Simulation summary

Bi<sub>2</sub>CaMg<sub>2</sub> in #164, (0001) plane strained biaxially by -1.5% / HSE / calculated E<sub>g</sub>^dir 1.240 eV